Mn4 adsorbed on single-layer 1T-PtSe₂ (without surface reaction) was studied in PBEsol (remark: the same calculation in r2SCAN+rVV10 missed its lab check; rests on an intact structure that is metastable against reacting with the surface; its magnetic state differs between methods; the flat form isn't level), where its relative energy of the upright or heaped isomer with respect to the flat-lying isomer equals -0.44 eV.

Within r2SCAN, the C_{As}–V_{B} pair in c-BAs (charge 0, C3v symmetry, local vibrational mode: the 3rd highest of 5, mostly of atoms other than the defect's C, 2-fold degenerate, in a phonon gap) (remark: its lab check passed, but had no case like this; a nearby empty level may soften the modes too much; another spin is lower in r2SCAN) is found to have a harmonic frequency ω of 503 cm^-1 and a harmonic vibrational frequency (64-site supercell, single k-point) of 533 cm^-1.